Crystal; Space group; Case; Theory; Remark; Result
monoclinic Ge3Bi2S6; Cm, monoclinic; Cl substitutional on S (Cl_S) (site 3 of 6), 1 out of 18; r2SCAN; doubtful: it includes the strain energy of another functional's geometry; substitutional energy -0.30 eV
HfAlC2; P4/mmm; -; r2SCAN+SOC; -; "DOS near EF (about ±0.2 eV) 0.576 states/eV per atom; average vF 4.484 10⁵ m/s"
Mg12RhIn3; P4/mmm; Tl substituting for In (site 2 of 2), 1 in 6; LAK; -; DOS near EF (about ±0.4 eV) 0.404 states/eV per atom
orthorhombic calcium magnesium antimonide (CaMgSb2); Pmmn, orthorhombic; (1 0 0) slab, 8.7 Å slab; PET-OMAD-S (machine-learned potential); -; surface energy γ 0.67 J m-2
rhombohedral cobalt platinum fluoride (CoPtF6); R-3, rhombohedral; -; HISS; -; theoretical band gap Eg 4.30 eV
tetragonal barium cobalt silver nitride (Ba2CoAgN); P4/mmm, tetragonal; B substitutional on N (B_N), 1 out of 6; HSEsol; -; DOS near EF (about ±0.4 eV) 0.405 states/eV per atom
MgCd5Te6; Cm; (010) surface, 13.7 Å film; HSE06; -; electron affinity (EA) 3.70 eV
monoclinic ordered Ag3PTe0.5S3.5; Pm, monoclinic; -; PET-OMat-S (machine-learned potential); -; "Voigt–Reuss–Hill shear modulus 13.53 GPa; isotropic Young's modulus in the Voigt–Reuss–Hill (VRH) scheme 36.68 GPa; highest zone-center phonon frequency of the computed cell 491.6 cm-1; energy relative to the composition-weighted average of Ag3PS4 and Ag3PTe4 in their Pmn21 forms 17.14 meV atom⁻¹; Poisson's ratio from the Hill-averaged bulk and shear moduli 0.355; longitudinal wave velocity of the polycrystalline aggregate 3.531 km/s"
rhombohedral BiAsSe3; R3m, rhombohedral; Si substitutional on As (Si_As), 1 out of 7; LDA; -; "total magnetization of the cell 0.980 μ_B; largest on-site spin moment 0.160 μ_B"
Cs2PdHgBr6; I4/mmm; Cl substituting for Br (next to 1 Pd), 1 in 24; SCAN+rVV10; -; "theoretical largest gap near EF 1.543 eV; theoretical E_gap (HOMO-LUMO) 1.543 eV"
RhPSe; P213; -; HSE06; -; theoretical direct gap Eg,dir 2.148 eV
tetragonal intermetallic Zr3PdZn2(1 0 1) surface; P4/mmm, tetragonal; 12.5 Å slab; HISS; doubtful: it includes the strain energy of another functional's geometry; surface energy γ 1.83 J m-2
rhombohedral magnesium gallium hafnium oxide (MgGa2HfO6); R3, rhombohedral; -; PBEsol; doubtful; hole conductivity effective mass (directional harmonic mean) 2.287 m₀
trigonal sodium lithium titanium fluoride (NaLiTiF6); P312, trigonal; -; RPA@r2SCAN; doubtful: it includes the strain energy of another functional's geometry; energy relative to the composition-weighted average of Li2TiF6 and Na2TiF6 in their P-31m forms 20.81 meV atom⁻¹
tetragonal intermetallic Pt8In(1 0 0) surface; I4/mmm, tetragonal; 8.4 Å slab; r2SCAN; -; work function 5.23 eV
tetragonal intermetallic Ti2Pt9In; P4/mmm, tetragonal; -; r2SCAN; -; "length of lattice vector a 3.949 Å; lattice parameter c 11.86 Å"
LuTaO4; C2/m; S substituting for O (next to 1 Lu and 2 Ta), 1 in 24; TPSSh; -; "theoretical largest gap near EF 3.920 eV; theoretical E_gap (HOMO-LUMO) 3.920 eV"
hexagonal intermetallic Mn5Rh(10-10) surface; P-62m, hexagonal; 7.5 Å slab; PBEsol; doubtful; work function 3.80 eV
hexagonal intermetallic Sc2MnNi3; P63/mmc, hexagonal; -; LDA; doubtful: it includes the strain energy of another functional's geometry; formation energy from the elements -0.41 eV/atom
monoclinic intermetallic Ni3AgSn3(0 1 0) surface; Cm, monoclinic; 4.1 Å slab; PET-OMat-S (machine-learned potential); -; surface energy γ 0.91 J m-2
triclinic K2B2Se7; P-1, triclinic; neutral Se vacancy (V_Se) (site 3 of 4), 44-atom host supercell, chemical potentials taken from the elemental phases; PBEsol; -; formation energy 0.58 eV
tetragonal Y2O2Se; I4/mmm, tetragonal; -; r2SCAN+rVV10; -; theoretical band gap Eg 2.63 eV
alpha-CuInSe2; -; Be substitutional on Cu (Be_Cu), 25% Be doping; BEEF-vdW; -; theoretical E_gap (HOMO-LUMO) 0.000 eV
intermetallic Y4PdCu2Zn; -; (11-20) slab, t_film ≈ 7 Å, surface ∥ parent {110}_cubic; HSE06; -; theoretical band gap Eg 0.00 eV
Zr4TaN4; I4/m; neutral Ta vacancy, 36-atom cell; r2SCAN; -; "average outward relaxation of the first-neighbor shell around the defect 0.098 Å; maximum host-atom displacement Δr_max 0.098 Å"
orthorhombic tungsten titanium molybdenum selenide (W2TiMoSe8); Pmm2, orthorhombic; neutral W self-interstitial (W_i), 24-atom host supercell, chemical potentials taken from the elemental phases; vdW-DF-cx; doubtful: it includes the strain energy of another functional's geometry; formation energy 2.91 eV
beta′-Mg9Si5; -; Al substitutional on Mg (Al_Mg) (11-fold site), 1 out of 18; r2SCAN+SOC; -; DOS near EF (about ±0.4 eV) 0.142 states/eV per atom
tetragonal intermetallic LaGa2Al2; I4/mmm, tetragonal; Lu substitutional on La (Lu_La), 1 out of 9; TM; doubtful: it includes the strain energy of another functional's geometry; substitutional energy 1.16 eV
rhombohedral Ga4BiSb3S8; R-3m, rhombohedral; -; PET-OMat-S (machine-learned potential); -; bulk modulus 52 GPa
monoclinic silver gold aluminum oxide (AgAuAl2O4); C2/m, monoclinic; -; SevenNet-l3i5 (machine-learned potential); -; "Voigt–Reuss–Hill shear modulus 62.12 GPa; isotropic Young's modulus in the Voigt–Reuss–Hill (VRH) scheme 165.2 GPa; highest zone-center phonon frequency of the computed cell 670.7 cm-1; energy relative to the composition-weighted average of AgAlO2 and AuAlO2 in their P63/mmc forms -11.43 meV atom⁻¹; Poisson's ratio from the Hill-averaged bulk and shear moduli 0.330; longitudinal wave velocity of the polycrystalline aggregate 5.668 km/s"
monoclinic CrO2F2; P21/c, monoclinic; S substitutional on O (S_O) (site 1 of 2), 1 out of 16; vdW-DF-cx; doubtful: it includes the strain energy of another functional's geometry; substitutional energy 2.00 eV
monoclinic ordered PbS0.2Se0.4Te0.4; C2/m, monoclinic; -; HSE06; -; theoretical band gap Eg 0.86 eV